Simulation summary

formula; space group; functional; energy of formation [eV per atom]
HfTiV2O8; P2; GGA-PBEsol; -2.90